First-principles data

vdW-DF3-opt2 run on orthorhombic BaMnRhAsP (C222₁) finished: D(E) averaged from about 0.4 eV below to about 0.4 eV above EF = 0.640 states/eV per atom
HSE06 hybrid DFT run on hexagonal Mg₆ZnIn₂ (P6̄2m), neutral vacancy on the Mg sublattice (12-fold site), 27-atom cell finished: D(E) averaged from about 0.4 eV below to about 0.4 eV above EF = 0.358 states/eV per atom